Ir [Fm-3m], cleavage through a sheet of interstitial H in the (100) plane, 13.54 H per nm² or 1 per primitive cell of the plane, neutral cell, cut between atomic planes 1.92 Å apart by RPBE on rescaled r2SCAN geometries => change in relaxed ideal work of fracture per H atom (energy at the new surface minus that in the bulk, negative if embrittling) -1.73 eV, relative change in relaxed W$_{sep}$ vs. the pure crystal -68.8 %